{"formula": "zinc-blende indium(III) antimonide", "case": "(110) face, slab thickness = 4.7 Å", "experiment": "electron affinity 4.59 eV (single crystal, (110) face, photoelectric threshold minus gap)", "xc": "DFT-PBE", "CBM depth below vacuum [eV]": 3.77}
{"formula": "LuGa3", "sg": "Pm-3m", "case": "neutral Ga vacancy, 32-atom cell, Ga-rich", "xc": "MACE-MPA-0 (machine-learned potential)", "defect formation energy [eV]": 1.05}
{"formula": "Al5Ni3", "sg": "C2/m, No. 12", "case": "Cd dopant on an Al site (Cd_{Al}) (next to 7 Al and 5 Ni), sublattice concentration 1/20", "xc": "DFT-PBEsol", "DOS near EF (about ±0.4 eV) [states/eV per atom]": 0.410}
{"formula": "AsGa2In2P3", "sg": "R3m, No. 160", "case": "(11-20) face, slab thickness = 6.1 Å", "xc": "hybrid DFT (HSE06)", "calculated band gap [eV]": 1.15}
{"formula": "InN3ScY", "sg": "P3m1, No. 156", "case": "(11-20) face, slab thickness = 10.0 Å", "xc": "DFT-PBEsol", "CBM depth below vacuum [eV]": 2.73}
{"formula": "rutile germania", "case": "neutral O vacancy (V_{O}), supercell size: 24 atoms", "xc": "DFT (LDA)", "average outward displacement of the defect's nearest neighbors [Å]": -0.059, "maximum host-atom displacement [Å]": 0.107}
{"formula": "AgCl6CsKSb", "sg": "F-43m, No. 216", "xc": "PET-OMAD-S (machine-learned potential)", "highest zone-center phonon frequency of the computed cell [cm-1]": 272.2}
{"formula": "In2GaAlSb4", "sg": "Pm", "case": "neutral Al interstitial, 32-atom cell, from the pure elements", "xc": "DFT-PBEsol", "remark": "doubtful", "defect formation energy [eV]": 1.02}
{"formula": "ordered Mg0.5Zn0.5O", "sg": "C2, No. 5", "case": "Ga dopant on a Zn site (Ga_{Zn}) (site 3 of 3), sublattice concentration 1/9", "xc": "DFT (LDA)", "remark": "doubtful: it includes the strain energy of another functional's geometry", "substitution energy [eV]": 0.24}
{"formula": "ordered Sn0.25Ge0.75", "sg": "P63mc, No. 186", "case": "neutral Sn self-interstitial (Sn_{i}), supercell of 32 atoms, under tin-rich conditions", "xc": "DFT-PBE", "defect formation energy [eV]": 2.29}
{"formula": "FeNiTe2", "sg": "P-3m1, No. 164", "case": "(11-20) face, slab thickness = 7.8 Å", "xc": "PET-OMat-S (machine-learned potential)", "surface energy [J m-2]": 0.25}
{"formula": "KS", "sg": "P-62m", "case": "Br substituting for S (site 2 of 2), 8.33% Br", "xc": "PBE0", "calculated largest Eg near the Fermi energy [eV]": 1.881, "calculated energy gap between occupied and unoccupied states [eV]": 1.323}